DFT results

Formula; Space group; Functional; Result
RhLa6P2S3; No. 12; r2SCAN+rVV10; mean interband ε″ (800–2500 nm) 17
Ca2GeAs2; No. 14; r²SCAN; "avg. Bader charge (Ca) 1.43 e; avg. Bader charge (Ge) -0.08 e; avg. Bader charge (As) -1.39 e"
Cs2PtC4N4Br2; No. 15; r²SCAN; "calculated smallest direct band-gap energy E_g,dir 2.68 eV; calculated band-gap energy (incl. SOC) 2.46 eV"
Cs3KTh2S6; C2/m; r2SCAN+rVV10; cell volume per atom 32 Å3/atom
AlSc3Ge2; No. 71; r²SCAN; "C44 60.9 GPa; C55 42.3 GPa; C66 98.7 GPa"
Yb4MgPd; F-43m; r²SCAN; "Yb 5d contribution to N(E_F) in states per eV per Yb atom 0.79; Yb 4f contribution to N(E_F) in states per eV per Yb atom 0.53; Pd 4d contribution to N(E_F) in states per eV per Pd atom 0.11"
Cr3SbP6O24; No. 1; r2SCAN+U shifted to the HSE06 gap; "zero-frequency electronic refractive index 2.57; electronic contribution to the dielectric constant 6.58; index of refraction at 589 nm 1.74; optical anisotropy Δn in the long-wavelength limit 0.352; birefringence at a wavelength of 589 nm 0.809; direct optical absorption onset E_onset at 1 μm⁻¹ 1.16 eV"
Mg3CrBr8; C2/m; r2SCAN+U+rVV10 shifted to the HSE06 gap; "zero-frequency electronic refractive index 1.83; electronic contribution to the dielectric constant 3.34; index of refraction at 589 nm 1.86; optical anisotropy Δn in the long-wavelength limit 0.047; birefringence at a wavelength of 589 nm 0.060; direct optical absorption onset E_onset at 1 μm⁻¹ 2.64 eV"
Fe5Mg; No. 216; r²SCAN; cell volume per atom 13 Å3/atom
Pd3Ru3V2; No. 47; r²SCAN; formation energy per atom -0.1 eV/atom
Cd3SrBr8; No. 166; r2SCAN+rVV10; formation energy per atom -1.4 eV/atom
NbTa; No. 11; r²SCAN; "size of the Nb NMR quadrupolar coupling C_Q 9.77 MHz; highest pure quadrupole resonance frequency of niobium 1.62 MHz"
La3Ni4Zn4; Immm; r²SCAN; bulk modulus K 80 GPa
HfPt5Al; P4/mmm; r²SCAN; "imaginary part of the dielectric constant due to interband transitions at 3 eV 26; imaginary part of the dielectric constant due to interband transitions at 5 eV 8.7"
Co2InSnO6; R3; r2SCAN+U; "hole eff. mass (ab plane) 3.7 m_e; hole effective mass along the c axis 3.9 m_e"
AlGaMo; No. 2; r²SCAN; "n(Mo 4d) per atom summed over filled states 5.5; barycentre of the filled part of the Mo 4d band referenced to the Fermi energy -2.15 eV; n(Ga 4s) per atom summed over filled states 1.0; barycentre of the filled part of the Ga 4s band referenced to the Fermi energy -6.84 eV; n(Ga 4p) per atom summed over filled states 2.1; barycentre of the filled part of the Ga 4p band referenced to the Fermi energy -3.75 eV"